First-principles data

With r2SCAN, we obtain for RbHg4In2Ga3Se6S6 (P1) a compression modulus of 31 GPa.
With r2SCAN, we obtain for CoGa5(BO3)6 (P-1) a compression modulus of 218 GPa.
Calculations on Ca7Sc2O10 (C2/m) with r2SCAN yield a compression modulus of 114 GPa.
With r²SCAN+rVV10, we obtain for Ba12Ga3AlTe2O24 (Pm) a compression modulus of 93 GPa.
Calculations on CuInSiS4 (I-4) with r²SCAN+rVV10 yield a compression modulus of 50 GPa.
With r2SCAN, we obtain for YAgSb2 (P4/nmm) a compression modulus of 70 GPa.
Calculations on RbNaDy2O4 (R-3m) with r2SCAN yield a compression modulus of 91 GPa.
With r2SCAN, we obtain for V5O12 (Pmmn) a compression modulus of 62 GPa.